Computed values

MgZrIrIn (space group F-43m); HSE06 hybrid DFT; elastic constant C44 102.0 GPa; polycrystalline Poisson's ratio ν (Hill average) 0.321
VClBr3 (space group Pmn21, No. 31), at 2 GPa; rVV10; electronic density of states near the Fermi level (within about 0.2 eV) 0.869 states/eV per atom; spin polarization near the Fermi level 100 %; largest single-site spin moment (m_max) 0.933 μ_B